Simulation summary

* bare Ru(0001) versus amorphous InGaZnO4 with 6.9 OH per nm², initial uptake of bis(ethylcyclopentadienyl)ruthenium after the inhibitor (dimethylamino)trimethylsilane (100 Pa; a layer with a one-molecule gap in each cell wherever it stays), precursor at 10 Pa: transition-state theory on r2SCAN+rVV10 (no better than guessing on published processes) (remark: this method missed its lab check on sticking probabilities; first steps on ideal surfaces, not a film's selectivity; one patch of a glass that a learned potential made; the slab has a lower form; this approach missed its lab check on selectivity; uptake on InGaZnO4 may be too low; uptake on Ru(0001) may be too high) log10 of the uptake rate on Ru(0001) over that on InGaZnO4 (150 °C) 46.1, log10 of the uptake rate on Ru(0001) over that on InGaZnO4 (250 °C) 38.4, log10 of the uptake rate on Ru(0001) over that on InGaZnO4 (350 °C) 33.1